First-principles data

Ir (No. 225), randomly placed interstitial C atoms, defect-to-lattice-site ratio 2.9:100 by GGA-PBEsol => density 22.3 g/cm³, volume change from the perfect crystal with as many sites (uncertain by 0.5 points or more) 1.7 %
wurtzite AlN with Be on 8.33% of the cation sites and Ti on 8.33% of the cation sites, stress-free, one quasi-random Al40Be4Ti4N48 cell by r2SCAN+rVV10 => density 3.322 g/cm³, effective polar phonon frequency (perpendicular to c) 647 cm-1, effective polar phonon frequency (along c) 564 cm-1
Lu,Ta-codoped polar orthorhombic Hf$_{0.5}$Zr$_{0.5}$O$_2$ (Pca2₁) with 3.12% Lu and 3.12% Ta on the cation sites, stress-free, Hf$_{15}$Zr$_{15}$LuTaO$_{64}$ SQS supercell, one configuration by r2SCAN+rVV10 => density 8.400 g/cm³, effective polar phonon frequency 308 cm-1
O-deficient, In-doped monoclinic ZrO$_2$ (P21/c), 6.25% of cation sites holding In and 1.56% of O sites empty for charge neutrality, epitaxially strained to the (111) plane of the polar phase at +2% biaxial strain, in its own lowest-energy orientation, single Zr$_{30}$In$_2$O$_{63}$ SQS by r2SCAN+rVV10 => density 6.051 g/cm³, effective polar phonon frequency 337 cm-1
Ti-doped monoclinic Hf$_{0.5}$Zr$_{0.5}$O$_2$ (P21/c) with 6.25% of cation sites substituted, epitaxially strained to the (111) plane of the polar phase at +2% biaxial strain, in its own lowest-energy orientation, single Hf$_{15}$Zr$_{15}$Ti$_2$O$_{64}$ SQS by r2SCAN+rVV10 => density 8.066 g/cm³, effective polar phonon frequency 332 cm-1
CoSi (No. 198), randomly placed Co atoms on Si sites, defect concentration 24% on the Si sublattice, 12.0 per 100 sites overall, FM starting configuration by GGA-PBEsol => density 7.42 g/cm³, volume change from the perfect crystal with as many sites (uncertain by 0.5 points or more) 0.2 %
O-deficient, N-doped monoclinic HfO$_2$ (P21/c), 3.12% of anion sites holding N and 1.56% of O sites empty for charge neutrality, clamping: polar-phase (111) plane at +2% biaxial strain, orientation: lowest in energy for this phase, cell: Hf$_{32}$O$_{61}$N$_2$ by r2SCAN+rVV10 => density 10.472 g/cm³, effective polar phonon frequency 342 cm-1
Al,Ta-codoped polar orthorhombic Hf$_{0.5}$Zr$_{0.5}$O$_2$ (Pca2₁) with 6.25% Al and 6.25% Ta on the cation sites, stress-free, Hf$_{14}$Zr$_{14}$Al$_2$Ta$_2$O$_{64}$ SQS supercell, one configuration by r2SCAN+rVV10 => density 8.185 g/cm³, effective polar phonon frequency 305 cm-1
ZrO$_2$ (Pca2₁) doped with Ge at 6.25% of the cation sublattice, (111) growth plane, +1% biaxial strain, disorder represented by a single quasi-random Zr$_{30}$Ge$_2$O$_{64}$ supercell by r2SCAN+rVV10 => density 5.938 g/cm³, effective polar phonon frequency 283 cm-1
tetragonal P42/nmc phase of ZrO$_2$ with Gd (12.5% of cation sites) and Si (6.25% of cation sites), charge-balanced by vacancies on 3.12% of the O sublattice, stress-free, Zr$_{26}$Gd$_4$Si$_2$O$_{62}$ SQS supercell, one configuration by r2SCAN+rVV10 (remark: the tetragonal cell is distorted, and is tetragonal only on average) => density 6.194 g/cm³, effective polar phonon frequency 259 cm-1
solid C5H10Ge (SMILES C#[C][Ge]([CH3])([CH3])[CH3]), molecular crystal, space group P21, 6 formula units per primitive cell, hypothetical packing copied from the Si analogue by rev-vdW-DF2 => density 1.389 g/cm³, lattice constant along the unique axis 5.586 Å
GaN (wurtzite), Sc content 25% of all cation sites, adjacent basal planes filled in turn by Sc, fully relaxed Ga$_{36}$Sc$_{12}$N$_{48}$ supercell by r2SCAN+rVV10 => density 5.341 g/cm³, effective polar phonon frequency (perpendicular to c) 540 cm-1, effective polar phonon frequency (along c) 513 cm-1
amorphous SiO2 with one OH group to six Si by r2SCAN+rVV10 (remark: the glass is a bond-switching model) => density 2.20 g/cm³
polar orthorhombic (Pca21) ZrO2, (011) film at +3% biaxial strain by r2SCAN+rVV10 => density 5.817 g/cm³, effective polar phonon frequency 275 cm-1
crystalline Al$_2$I$_6$, molecular crystal, space group P21/c, Z = 2 in the primitive cell by rev-vdW-DF2 => density 4.154 g/cm³, lattice constant along the unique axis 6.018 Å, lowest optical phonon wavenumber at Γ 21 cm-1
solid Ho(C5H5)3, molecules joined by long bonds, space group P21/c, 8 formula units per primitive cell by rev-vdW-DF2 => density 2.133 g/cm³, lattice constant along the unique axis 14.051 Å